Simulation summary

NiHfAs₂, film with its surfaces parallel to the (100) planes, ≈10-Å-thick layer with the outermost As substituted by Bi, indices in the ordered crystal's lattice basis; HSEsol; work function Φ 4.05 eV